Computed values

1. clean (100) surface of MgO following HBr adsorption to a coverage of 0.7 molecules/nm², 1.41 nm^2 surface supercell: r²SCAN+rVV10 (remark: from a provisional projection) mean ICOHP of the intact back bonds to Mg before the modification (surface O bonded to 1 H of the added atoms) -1.44 eV, mean ICOHP of the intact back bonds to Mg after the modification (surface O bonded to 1 H of the added atoms) -0.94 eV